[r²SCAN] titanium (P6_3/mmc), bound vacancy–argon pair, argon with 12 Ti in its first coordination shell: minimum Ar-Ti distance = 2.68 Å, Ar offset from the closest perfect-lattice Ti position (a vacancy) = 0.45 Å